Simulation summary

Within r2SCAN50, Ca$_4$Bi$_4$O$_8$IBr$_3$ (No. 8) (remark: doubtful: it includes the strain energy of another functional's geometry) is found to have an alloy formation enthalpy from the Cmcm parent compounds CaBiO$_2$I and CaBiO$_2$Br of 3.636 meV atom⁻¹.